Calculated properties

formula & method & remark & result \\
\hline
Mo0.75W0.25Te2 on GaS & HSE06 with r²SCAN's spin-orbit shift & - & calculated lower sheet's gap 3.30 eV; calculated upper sheet's gap 1.33 eV \\
ZrB12(110) [Fm-3m] grown on Mg(10-10) [P63/mmc], lattice match 2 & r²SCAN+rVV10 & - & work of separation 2.53 J/m²; shortest distance across 2.25 Å; contact potential 1.57 eV \\
BaZrO3(110) [Pm-3m]/CuAlS2(110) [I-42d] junction & r²SCAN+rVV10 with HSE06 band edges & - & valence offset (film less substrate) -2.27 eV; conduction offset (film less substrate) -0.723 eV \\
HfO2(−111) (baddeleyite type) covered by Ta(110) & r²SCAN+rVV10 & - & spacing 1.50 Å \\
Tb2O2Te(101) [I4/mmm]/MoSe2(0001) [P63/mmc] junction & r²SCAN+rVV10 with HSE06 band edges & 4f levels left out & valence offset (film less substrate) 0.704 eV; conduction offset (film less substrate) 1.07 eV \\
β-Al0.75Ga1.25O3/β-Al0.25In0.25Ga1.5O3 on β-Ga2O3(−201) & a dielectric-dependent hybrid+SOC & - & electron barrier from the first layer into the second -0.457 eV; calculated first layer's gap 5.73 eV; calculated second layer's gap 5.05 eV \\
TaB(010) [Cmcm] grown on Mg(0001) [P63/mmc] & r²SCAN+rVV10 & - & work of separation 3.11 J/m²; shortest distance across 2.77 Å; contact potential 0.521 eV \\
Pt3Sb/a-Al2O3 interface & DFT-r2SCAN & a learned potential made the glass & work function of the parted electrode 4.70 eV; unrelaxed work of separation 0.347 J/m² \\